B1 Ca2 N3 Sr1 [#123]; r2SCAN; m*_DOS (electrons): 0.40 m₀; effective density of states at the conduction band edge at room temperature: 6.4e+18 cm^-3; ΔE to next CB: 0.89 eV; mh: 0.80 m₀; density of states effective mass of holes: 2.7 m₀; Nv at room temperature: 1.1e+20 cm^-3
Ca1 La3 P4 [#221]; r2SCAN+rVV10; optical dielectric constant (real part, 633 nm): 4.4; imaginary part of the dielectric function at 633 nm: 5.0
Au5Zn3 [Cmmm]; r2SCAN; average interband ε₂ between 800 and 2500 nm: 32
Ca1 Cu1 F6 K1 [#74]; r2SCAN; m*_DOS (electrons): 12 m₀; effective density of states at the conduction band edge at room temperature: 1e+21 cm^-3; energy distance to the next-lowest conduction band with the same spin orientation: 0.63 eV; mh: 4.9 m₀; density of states effective mass of holes: 9.9 m₀; Nv at room temperature: 7.8e+20 cm^-3
Rb2 Se4 Tl1 V1 [#121]; r2SCAN+rVV10; formation energy from the elements: -1.0 eV atom⁻¹
La1 Se6 Y4 [#63]; r2SCAN+rVV10; nearest-neighbour bond length d(Y–Se): 2.83 angstrom; nearest-neighbour bond length d(La–Se): 2.98 angstrom
Y2AgIn3 [P3m1]; r2SCAN; nearest-neighbour bond length d(Ag–In): 2.81 angstrom; first-neighbor distance r(In–In): 2.89 angstrom; nearest-neighbour bond length d(Y–Ag): 3.09 angstrom; nearest-neighbour bond length d(Y–In): 3.17 angstrom
N4 Nd1 Pm2 Sm1 [#10]; r2SCAN shifted to the HSE06 gap; refractive index nb at 589 nm: 2.69; index of refraction at 589 nm for light polarized 46° from the c-axis: 2.70; refractive index n at 26° from [100] (λ = 589 nm): 2.70
Ga2 Ru4 Sc1 Zn1 [#123]; r2SCAN; interband imaginary permittivity ε″ at 0.5 eV: 80; interband imaginary permittivity ε″ at 0.75 eV: 48; interband imaginary permittivity ε″ at 1 eV: 29; interband imaginary permittivity ε″ at 1.25 eV: 19; interband imaginary permittivity ε″ at 1.5 eV: 14; interband imaginary permittivity ε″ at 2 eV: 10
C18H9N5 [P-1]; r2SCAN+rVV10; Bader volume averaged over C sites: 9.8 Å3; Bader volume averaged over H sites: 5.4 Å3; Bader volume averaged over N sites: 19.6 Å3
Cs3 K1 Te4 [#71]; r2SCAN+rVV10; energy above hull (E_hull): 97 meV per atom; E_coh per atom: 2.64 eV atom⁻¹; ρ_calc: 3.86 g cm⁻³; ΔEf with SOC: -0.980 eV atom⁻¹
LaMnCuC [P4/nmm]; r2SCAN; unscreened Drude plasma frequency ħω_p: 1.66 eV; minimum principal-axis bare plasma energy ħω_p,min: 1.04 eV; ħω of the lowest plasmon: 11.35 eV; solar absorptance at zero transmittance: 47 %; visible transmittance T_vis at a film thickness of 10 nm: 27 %; hyperbolic spectral bandwidth Δ(ħω): 0.00 eV